{"compound": "hydroxylated α-Al2O3(0001), with 15.3 bridging OH per nm²", "system": "band of the rock of CH3 bonded to C (mixed with the twist of CH2 bonded to C and Zn; the higher in wavenumber of 2 such; one mode per cell) at the reacting site after the step O-SiMe3* + ZnEt2 → O-ZnEt* + SiMe3Et (earlier: SiMe3(NMe2) binds at O-H and loses NMe2 as HNMe2), 1.4 nm² cell", "method": "r²SCAN+rVV10", "remark": "such values missed their lab check in r2SCAN+rVV10; the product may have lower forms", "harmonic vibrational frequency [cm^-1]": 1255, "harmonic vibrational frequency upon H-to-D isotopic substitution [cm^-1]": 978}
{"compound": "a-SiO2 with 4.1 surface OH sites per nm²", "system": "band of the umbrella of CH3 bonded to C (one mode per cell) at the reacting site before the step O-H* + O-Si(nPr)Cl2* → (O)2Si(nPr)Cl* + HCl (earlier: Si(nPr)Cl3 binds at O-H and loses Cl as HCl), in-plane cell area of 1.5 nm²", "method": "r²SCAN+rVV10", "remark": "such values missed their lab check in r2SCAN+rVV10; one small patch, and a learned potential made the glass", "harmonic vibrational frequency [cm^-1]": 1397}
{"compound": "HfO2", "space_group": "Pca2_1", "system": "pair made of a N-on-O substitution and a Zr-on-Hf substitution (NO–ZrHf), charge +3, at a 3-fold site of O, C1 symmetry, local vibrational mode: the 2nd highest of 2, mainly a stretch of O-N", "method": "PBEsol at r²SCAN's lattice", "remark": "its lab check passed, but had no case like this; may lie within the host's longitudinal optical band", "harmonic frequency [cm^-1]": 812}
{"compound": "a-InGaZnO4 with 6.9 surface OH sites per nm²", "system": "band of the skeletal bend at C bonded to three C and N (mixed with the rock of CH3 bonded to C; the 2nd highest in wavenumber of 3 such; one mode per cell) at the reacting site before the step O-H* + O-SiH2(NHtBu)* → (O)2SiH2* + tBuNH2 (earlier: SiH2(NHtBu)2 binds at O-H and loses NHtBu as tBuNH2), in-plane cell area of 1.2 nm²", "method": "rev-vdW-DF2", "remark": "such values missed their lab check in r2SCAN+rVV10; one small patch, and a learned potential made the glass", "harmonic vibrational frequency [cm^-1]": 390}
{"compound": "pristine Co(0001)", "system": "band of the antisymmetric Co-O stretch of O bonded to three Co (2 modes per cell) at the reacting site after the step MoO2Cl2 → MoOCl2* + O*, in-plane cell area of 0.8 nm²", "method": "rev-vdW-DF2", "remark": "such values missed their lab check in r2SCAN+rVV10; the product may have lower forms", "intensity-weighted mean harmonic frequency [cm^-1]": 429}
{"compound": "AlN(10-10) with OH and H coadsorbed one per site on all first-layer Al and N atoms respectively", "system": "band of the O-H stretch of weakly hydrogen-bonded OH bonded to Al (one mode per cell) at the reacting site after the step O-H* + MoO2Cl2 → O-MoO2Cl* + HCl, in-plane cell area of 0.9 nm²", "method": "r²SCAN+rVV10", "remark": "the product may have lower forms", "harmonic vibrational frequency [cm^-1]": 3778, "harmonic vibrational frequency upon H-to-D isotopic substitution [cm^-1]": 2750}
{"compound": "zincblende ZnS(110) surface with one H2S adsorbed per surface Zn atom and 1/3 of the molecules dissociated to SH + H", "system": "band of the S-H stretch of weakly hydrogen-bonded SH2 bonded to Zn (the highest in wavenumber of 4 such; one mode per cell), in-plane cell area of 1.2 nm²", "method": "r²SCAN+rVV10", "harmonic vibrational frequency [cm^-1]": 2449, "harmonic vibrational frequency upon H-to-D isotopic substitution [cm^-1]": 1760}
{"compound": "bixbyite In2O3", "space_group": "Ia-3", "system": "pair made of a N-on-O substitution and an In monovacancy (NO–VIn), charge 0, C1 symmetry, local vibrational mode: the highest of 2, mainly a stretch of O-N", "method": "RPBE at r²SCAN's lattice", "remark": "its lab check passed, but had no case like this", "harmonic frequency [cm^-1]": 1433}
{"compound": "pristine Mo(110)", "system": "band of the bend of CH bonded to two C and two Mo (mixed with the bend of CH bonded to two C and Mo; C-C stretch of CH bonded to two C and Mo; the 4th highest in wavenumber of 7 such; 2 modes per cell) at the reacting site after the step RuCp2 → Ru(C5H5)* + C5H5*, in-plane cell area of 1.1 nm²", "method": "r²SCAN+rVV10", "remark": "such values missed their lab check in r2SCAN+rVV10; the product may have lower forms", "intensity-weighted mean harmonic frequency [cm^-1]": 1037}
{"compound": "2H-MoS2", "system": "N-on-S substitution (NS), 2H polytype, at the measured lattice, charge -1, C3v symmetry, local vibrational mode: the highest of 3", "method": "DFT-PBEsol", "harmonic frequency [cm^-1]": 572}
{"compound": "InP(110), clean surface", "system": "band of the antisymmetric Mo-O stretch of O bonded to In and Mo (one mode per cell) at the reacting site after the step MoO2Cl2 → MoO2Cl* + Cl*, in-plane cell area of 1.5 nm²", "method": "r²SCAN+rVV10", "remark": "the product may have lower forms", "harmonic vibrational frequency [cm^-1]": 874}
{"compound": "pristine Al(111)", "system": "band of the skeletal bend at C bonded to Mo and O (mixed with the skeletal bend at Mo bonded to three Al and five C; the 3rd highest in wavenumber of 4 such; 2 modes per cell) at the reacting site after the step Mo(CO)6 → Mo(CO)5* + CO*, in-plane cell area of 1.1 nm²", "method": "rev-vdW-DF2", "remark": "such values missed their lab check in r2SCAN+rVV10; the product may have lower forms", "intensity-weighted mean harmonic frequency [cm^-1]": 364}
{"compound": "Ru(0001) + 1/4 ML O (hcp hollows, 2×2)", "system": "gain peak (mostly the umbrella of CH3 bonded to three Ru) in the infrared difference spectrum (after less before, reacting groups only, field normal to the surface, 20 cm-1 line width) of the step AlMe3 → AlMe2* + Me*, in-plane cell area of 1.0 nm²", "method": "r²SCAN+rVV10", "remark": "such values missed their lab check in r2SCAN+rVV10; the product may have lower forms", "harmonic vibrational frequency [cm^-1]": 1263}
{"compound": "pristine Cu(111)", "system": "band of the antisymmetric Mo-C stretch of C bonded to Mo and O (3 modes per cell) at the reacting site after the step Mo(CO)6 → Mo(CO)5* + CO*, in-plane cell area of 0.9 nm²", "method": "rev-vdW-DF2", "remark": "such values missed their lab check in r2SCAN+rVV10; the product may have lower forms", "intensity-weighted mean harmonic frequency [cm^-1]": 386}
{"compound": "fully OH-covered Si-face 4H-SiC(0001) surface (one OH on each surface Si)", "system": "band of the umbrella of CH3 bonded to N (mixed with the antisymmetric deformation of CH3 bonded to N; 6 modes per cell) at the reacting site after the step O-H* + Hf(NMe2)4 → O-Hf(NMe2)3* + HNMe2, in-plane cell area of 1.0 nm²", "method": "rev-vdW-DF2", "remark": "an idealized termination; the product may have lower forms", "intensity-weighted mean harmonic frequency [cm^-1]": 1402}
{"compound": "cubic O3Y2", "space_group": "Ia-3", "system": "pair made of a Si-on-Y substitution and an O monovacancy (SiY–VO), charge +1, C1 symmetry, local vibrational mode: the 3rd highest of 3, mainly a stretch of O-Si", "method": "DFT-r2SCAN", "remark": "its lab check passed, but had no case like this; may lie within the host's longitudinal optical band", "harmonic frequency [cm^-1]": 656, "harmonic vibrational frequency with silicon-30 substituted for the defect's silicon-28 atom [cm^-1]": 653}